First-principles data

| Crystal | Symmetry | Method | Calculated density [g/cm³] | Mean NN distance [Å] | Lattice parameter along the a axis [Å] | Unit-cell edge length b [Å] | Unit cell dimension c [Å] | Average bond length from Se to its 2 closest atoms [Å] |
|---|---|---|---|---|---|---|---|---|
| VSe<sub>2</sub>N<sub>3</sub>Cl<sub>2</sub> | #2 | r²SCAN+D3(BJ) | 3.476 | 1.884 | 5.689 | 7.084 | 7.873 | 1.749 |